[HSE06] Al3GaSb2Bi2 in C2 (remark: doubtful: it includes the strain energy of another functional's geometry): enthalpy of mixing ΔH_mix from the I4̄2d end members Ga₂SbBi and Al₂SbBi = 3.718 meV atom⁻¹